Formula, Space group, Functional, Highest polar longitudinal frequency [cm-1]
MgTiO(BO3), P2_1/c, r2SCAN+U and HSE06, 1468
KFeMo2O8, P-3m1, r2SCAN+U and HSE06, 977